Computed values

1. atomic H adsorbed on bare 4H-SiC(11-20), surface coverage 0.93 /nm²: r²SCAN+rVV10 minimum H-C distance between adsorbate H and surface C 1.10 Å